Calculated properties

C14H14N4O4 in P-1, #2 (at 1 GPa) was studied in GLLB-SC, where its calculated VBM–CBM gap equals 3.29 eV.
Within HSE06 hybrid DFT, Ba3NiO4 in R-3c, #167 is found to have a calculated VBM–CBM gap of 3.48 eV.
Within HSE06 hybrid DFT, CeSn in Pm-3m, #221 is found to have a calculated VBM–CBM gap of 0.00 eV.
Within HSE06 hybrid DFT, Y2TiMoCSi2 in Cm, #8 is found to have a calculated VBM–CBM gap of 0.00 eV.
Ca2MnS3 in P-3m1, #164 (on the lattice of Ca2MgS3) was studied in DD-PBE0, where its calculated VBM–CBM gap equals 2.20 eV.
Within HSE06 hybrid DFT, Sn2MnTe4 in C2/m, #12 (spins 120° spiral) is found to have a calculated VBM–CBM gap of 0.00 eV.
Within HSE06 hybrid DFT, ScPo in P6_3/mmc, #194 is found to have a calculated VBM–CBM gap of 0.00 eV.
Sr2HgSn in Fm-3m, #225 was studied in DFT-LDA, where its calculated VBM–CBM gap equals 0.20 eV.